First-principles data

Y2ZrC3 (I4/mmm) by DFT-HSE06 → DOS near E_F (about ±0.2 eV) 0.517 states/eV per atom, Hill shear modulus 86.81 GPa, modulus of elasticity (Hill average) 218.9 GPa, elastic stiffness constant C11 269.3 GPa, elastic stiffness constant C12 105.4 GPa, elastic stiffness constant C13 85.18 GPa
Hf3S2SeTe3 (R3) by optB86b-vdW → DOS near E_F (about ±0.2 eV) 0.178 states/eV per atom
Hf3NbRu2Zn2 (I4mm) by PET-OMAD-S (machine-learned potential) → Hill shear modulus 58.40 GPa, modulus of elasticity (Hill average) 155.3 GPa, frequency of the highest optical mode at Γ in the computed cell 213.4 cm⁻¹, enthalpy of mixing ΔH_mix from the P4/mmm end members Hf2RuZn and Nb2RuZn 21.39 meV per atom, VRH Poisson's ratio 0.330, polycrystalline longitudinal sound velocity 4.384 km/s
Ga2In2S3Se2Te (P1) by WC → harmonic mean of the directional hole effective masses 1.221 m_0